Computed values

| compound | space group | system | method | remark | result |
|---|---|---|---|---|---|
| FeCrB8(1 1 0) surface | No. 10 | film thickness 9.9 Å | DFT-PBE | doubtful | mean distance to the nearest neighbour 1.750 Å; distance between the film's outermost nuclei 8.446 Å; shortest distance between two atoms 1.633 Å |
| MoWB2(1 0 0) surface | No. 119 | film thickness 7.8 Å | DFT-PBEsol | - | mean distance to the nearest neighbour 2.049 Å; distance between the film's outermost nuclei 6.265 Å; shortest distance between two atoms 1.796 Å |
| ScSrSi4(1 0 0) surface | No. 119 | film thickness 8.4 Å | DFT-r2SCAN | - | mean distance to the nearest neighbour 2.522 Å; distance between the film's outermost nuclei 6.780 Å; shortest distance between two atoms 2.233 Å |
| α-cristobalite-like CO2(1 0 0) surface | - | film thickness 6.1 Å | DFT-PBE | - | mean distance to the nearest neighbour 1.294 Å; distance between the film's outermost nuclei 7.103 Å; shortest distance between two atoms 1.191 Å |
| AgInSn | Cm | (010) surface, 10.6 Å film | DFT-PBE | - | mean distance to the nearest neighbour 3.000 Å; distance between the film's outermost nuclei 9.354 Å; shortest distance between two atoms 2.844 Å |
| SrZn2Ag | P4/mmm | (110) surface, 12.1 Å film | DFT-PBEsol | - | mean distance to the nearest neighbour 2.791 Å; distance between the film's outermost nuclei 10.70 Å; shortest distance between two atoms 2.509 Å |
| Ti2CN(11-20) surface | No. 166 | film thickness 9.1 Å | DFT-PBE | - | mean distance to the nearest neighbour 2.062 Å; distance between the film's outermost nuclei 7.642 Å; shortest distance between two atoms 2.000 Å |
| AgMg2 | - | (001)-oriented film, ~10 Å thick, outermost Mg replaced by Zn | DFT-PBEsol | - | mean distance to the nearest neighbour 2.705 Å; height between the outermost atoms 7.907 Å; distance from a replaced site to the nearest atom of the rest of the film 2.616 Å |
| Sn2AgLi2(0 0 1) surface | No. 141 | film thickness 9.9 Å | DFT-PBEsol | - | mean distance to the nearest neighbour 2.734 Å; distance between the film's outermost nuclei 8.177 Å; shortest distance between two atoms 2.703 Å |
| Mo2C(11-20) surface | No. 164 | film thickness 4.6 Å | DFT-PBE | - | mean distance to the nearest neighbour 2.060 Å; distance between the film's outermost nuclei 3.242 Å; shortest distance between two atoms 2.028 Å |
| rutile-type RuO2(0 0 1) surface | - | film thickness 7.7 Å | DFT-PBEsol | - | mean distance to the nearest neighbour 1.881 Å; distance between the film's outermost nuclei 6.015 Å; shortest distance between two atoms 1.827 Å |
| AlBeB(1 1 0) surface | No. 216 | film thickness 3.5 Å | DFT-PBEsol | - | mean distance to the nearest neighbour 2.063 Å; distance between the film's outermost nuclei 1.862 Å; shortest distance between two atoms 2.039 Å |
| MoAlNb(11-20) surface | No. 156 | film thickness 9.0 Å | DFT-PBEsol | - | mean distance to the nearest neighbour 2.632 Å; distance between the film's outermost nuclei 6.723 Å; shortest distance between two atoms 2.571 Å |
| In2Te5(1 0 0) surface | No. 87 | film thickness 12.0 Å | DFT-PBEsol | - | mean distance to the nearest neighbour 2.799 Å; distance between the film's outermost nuclei 10.99 Å; shortest distance between two atoms 2.745 Å |
| epsilon-InAu3(1 0 0) surface | - | film thickness 9.4 Å | DFT (LDA) | - | mean distance to the nearest neighbour 2.883 Å; distance between the film's outermost nuclei 7.424 Å; shortest distance between two atoms 2.864 Å |
| chalcopyrite AgInSe2 | I-42d | (110) surface, 8.8 Å film | DFT-PBE | - | mean distance to the nearest neighbour 2.588 Å; distance between the film's outermost nuclei 7.508 Å; shortest distance between two atoms 2.522 Å |